Computed values

Within PBEsol on HSE06 geometries, Be on C's site next to Mg on C's site in C (Fd-3m) (charge 0, spin 1, about C3v symmetry) (remark: such values missed their lab check; not corrected for spin contamination) is found to have a spin-spin contribution to the zero-field splitting D of 2075 MHz and a spin-spin ZFS parameter abs(ESS) of 0.00 MHz.

A defect pair of a magnesium-on-indium substitution and a nitrogen-on-oxygen substitution (Mg_In–N_O) in c-indium sesquioxide (q = +2, S = 1, 6-coordinate In site, mean In–O distance 2.19 Å, near-C1 symmetry) was studied in DD-PBE0 on HSE06 geometries (remark: such values missed their lab check; not corrected for spin contamination), where its spin-spin contribution to the zero-field splitting D equals 35324 MHz and its spin-spin ZFS parameter abs(ESS) equals 230 MHz.